First-principles data

Crystal	Space group	Theory	Result	measured
InSiO3	No. 162	DD-r2SCANH	onset of strong absorption (10 per μm) 5.686 eV; reflectance at 589 nm 7.331 %; refractive index at 589 nm 1.743; extinction coefficient at 589 nm 0.000; refractive index at 193 nm 1.879; extinction coefficient at 193 nm 0.246	-
FeGe2	P42/mnm	EV93	onset of strong absorption (10 per μm) 1.379 eV; reflectance at 589 nm 46.72 %; refractive index at 589 nm 4.943; extinction coefficient at 589 nm 1.337; refractive index at 193 nm 1.298; extinction coefficient at 193 nm 2.680	-
CdAl4AsP3S	No. 6	r2SCAN0	onset of strong absorption (10 per μm) 4.720 eV; reflectance at 589 nm 19.56 %; refractive index at 589 nm 2.586; extinction coefficient at 589 nm 0.000; refractive index at 193 nm 3.446; extinction coefficient at 193 nm 2.835	-
Bi4YIn3O12	No. 1	DFT (PBEsol)	onset of strong absorption (10 per μm) 3.103 eV; reflectance at 589 nm 21.39 %; refractive index at 589 nm 2.720; extinction coefficient at 589 nm 0.000; refractive index at 193 nm 1.936; extinction coefficient at 193 nm 1.617	-
HfGe3O8	No. 3	HSE06 hybrid DFT	onset of strong absorption (10 per μm) 5.951 eV; reflectance at 589 nm 10.80 %; refractive index at 589 nm 1.979; extinction coefficient at 589 nm 0.000; refractive index at 193 nm 2.397; extinction coefficient at 193 nm 0.243	-
zinc blende BAs	-	LAK	onset of strong absorption (10 per μm) 3.679 eV; reflectance at 589 nm 26.43 %; refractive index at 589 nm 3.116; extinction coefficient at 589 nm 0.000; refractive index at 193 nm 3.010; extinction coefficient at 193 nm 4.379	refractive index 3.04 (zincblende, at 908 nm)
InGaO3	No. 169	HSE06 hybrid DFT	onset of strong absorption (10 per μm) 4.575 eV; reflectance at 589 nm 7.589 %; refractive index at 589 nm 1.760; extinction coefficient at 589 nm 0.000; refractive index at 193 nm 1.837; extinction coefficient at 193 nm 0.485	-
LiRhSe2	P-3m1	DFT (PBEsol)	onset of strong absorption (10 per μm) 0.830 eV; reflectance at 589 nm 44.79 %; extinction coefficient at 589 nm 2.207; refractive index at 193 nm 1.775	-